DFT results

Within Stillinger-Weber (force field), ordered HgS₀.₅Se₀.₅ [P6₃mc, #186] is found to have a shear modulus (Hill average) of 21.30 GPa, a Young's modulus (Hill average) of 57.09 GPa, an elastic constant C11 of 89.76 GPa, an elastic constant C12 of 46.87 GPa, an elastic constant C13 of 42.13 GPa and an elastic constant C33 of 93.57 GPa.
Within PBEsol, Mg₂Zr₃O₈ [C2/m, #12] is found to have a shear modulus (Hill average) of 42.67 GPa, a Young's modulus (Hill average) of 114.8 GPa, a Poisson's ratio (Hill average) of 0.345, a longitudinal speed of sound in a polycrystal of 6.339 km/s and a transverse speed of sound in a polycrystal of 3.086 km/s.
CuHg₂AlTe₄ [Cm, #8] was studied in PBEsol, where its shear modulus (Hill average) equals 17.45 GPa, its Young's modulus (Hill average) equals 46.39 GPa, its Poisson's ratio (Hill average) equals 0.329, its longitudinal speed of sound in a polycrystal equals 3.166 km/s, its transverse speed of sound in a polycrystal equals 1.597 km/s and its elastic Debye temperature equals 170.8 K.
Within PBEsol, Sr₂CaZr₃N₆ [C2/m, #12] is found to have a shear modulus (Hill average) of 119.6 GPa, a Young's modulus (Hill average) of 289.5 GPa, a highest zone-centre vibration of the computed cell of 594.5 cm⁻¹, an energy of mixing from CaZrN2 and SrZrN2 in the R-3m structure of 12.91 meV/atom, a Poisson's ratio (Hill average) of 0.210 and a longitudinal speed of sound in a polycrystal of 7.547 km/s.
Within MACE-MPA-0 (machine-learned potential), InRh₂Si [P4/mmm, #123] is found to have a shear modulus (Hill average) of 62.88 GPa, a Young's modulus (Hill average) of 167.4 GPa, an elastic constant C11 of 330.9 GPa, an elastic constant C12 of 112.7 GPa, an elastic constant C13 of 102.0 GPa and an elastic constant C33 of 220.5 GPa.
RbCdSbBr₃Cl₃ [P1, #1] was studied in PET-OMat-S+D3(BJ) (machine-learned potential) (remark: doubtful: it relaxed to a cell whose proportions differ from the given one's by over 8%), where its shear modulus (Hill average) equals 4.75 GPa, its Young's modulus (Hill average) equals 12.06 GPa, its highest zone-centre vibration of the computed cell equals 236.5 cm⁻¹, its energy of mixing from RbCdSbCl6 and RbCdSbBr6 in the P312 structure equals -2.604 meV/atom, its Poisson's ratio (Hill average) equals 0.270 and its longitudinal speed of sound in a polycrystal equals 2.020 km/s.
Ta3NbRh4In2 [Amm2] was studied in PET-OMat-S (machine-learned potential), where its shear modulus (Hill average) equals 40.19 GPa, its Young's modulus (Hill average) equals 110.6 GPa, its highest zone-centre vibration of the computed cell equals 220.7 cm⁻¹, its energy of mixing from Ta2Rh2In and Nb2Rh2In in the I4/mmm structure equals -1.444 meV/atom, its Poisson's ratio (Hill average) equals 0.376 and its longitudinal speed of sound in a polycrystal equals 4.048 km/s.
ordered Mg₀.₂₅Zn₀.₇₅F₂ [Immm, #71] was studied in PBEsol, where its shear modulus (Hill average) equals 38.87 GPa, its Young's modulus (Hill average) equals 104.1 GPa, its Poisson's ratio (Hill average) equals 0.338, its longitudinal speed of sound in a polycrystal equals 5.947 km/s and its transverse speed of sound in a polycrystal equals 2.939 km/s.
Within MACE-MPA-0 (machine-learned potential), SrNiSi [P4/nmm, #129] is found to have a shear modulus (Hill average) of 25.05 GPa, a Young's modulus (Hill average) of 62.30 GPa, an elastic constant C11 of 116.5 GPa, an elastic constant C12 of 11.02 GPa, an elastic constant C13 of 28.16 GPa and an elastic constant C33 of 38.12 GPa.
TaNb3W2C3 [P3m1] was studied in PET-MAD-S 1.6 (machine-learned potential), where its shear modulus (Hill average) equals 97.75 GPa, its Young's modulus (Hill average) equals 260.0 GPa, its elastic constant C11 equals 417.2 GPa, its elastic constant C12 equals 161.6 GPa, its elastic constant C13 equals 176.6 GPa and its elastic constant C33 equals 426.1 GPa.
ordered Zn₀.₂₅Hg₀.₇₅Se₀.₂₅Te₀.₇₅ [R3m, #160] was studied in PBEsol, where its shear modulus (Hill average) equals 15.27 GPa, its Young's modulus (Hill average) equals 41.19 GPa, its elastic constant C11 equals 69.16 GPa, its elastic constant C12 equals 34.61 GPa, its elastic constant C13 equals 30.93 GPa and its elastic constant C33 equals 77.33 GPa.
Within rVV10, TiSn₂S₃Se₃ [P3m1, #156] is found to have a shear modulus (Hill average) of 18.64 GPa, a Young's modulus (Hill average) of 47.76 GPa, an elastic constant C11 of 106.8 GPa, an elastic constant C12 of 33.12 GPa and an elastic constant C13 of 15.85 GPa.
Within PET-OMAD-S (machine-learned potential), ordered Sn₀.₂₅Si₀.₇₅ [Fmm2, #42] is found to have a shear modulus (Hill average) of 29.66 GPa, a Young's modulus (Hill average) of 77.40 GPa, a Poisson's ratio (Hill average) of 0.305, a Vickers hardness (empirical estimate) of 4.478 GPa, a longitudinal speed of sound in a polycrystal of 5.542 km/s and a transverse speed of sound in a polycrystal of 2.936 km/s.
ordered Ba₀.₅Ca₀.₅PdO₃ [Amm2, #38] was studied in PBEsol, where its shear modulus (Hill average) equals 62.66 GPa, its Young's modulus (Hill average) equals 164.1 GPa, its Poisson's ratio (Hill average) equals 0.310, its longitudinal speed of sound in a polycrystal equals 5.859 km/s and its transverse speed of sound in a polycrystal equals 3.075 km/s.
ordered Cd₀.₄Hg₀.₄Zn₀.₂Te [Cm, #8] was studied in PBEsol, where its shear modulus (Hill average) equals 15.54 GPa, its Young's modulus (Hill average) equals 41.60 GPa, its Poisson's ratio (Hill average) equals 0.339, its longitudinal speed of sound in a polycrystal equals 3.082 km/s, its transverse speed of sound in a polycrystal equals 1.522 km/s and its elastic Debye temperature equals 158.7 K.
Within Stillinger-Weber (force field), ordered HgSe₀.₄Te₀.₆ [R3m, #160] is found to have a shear modulus (Hill average) of 15.73 GPa, a Young's modulus (Hill average) of 42.32 GPa, an elastic constant C11 of 68.71 GPa, an elastic constant C12 of 35.48 GPa, an elastic constant C13 of 32.76 GPa and an elastic constant C33 of 71.11 GPa.